First-principles data

[HSE03] LaOBiTe2 in P4/nmm: computed minimum direct band gap = 0.855 eV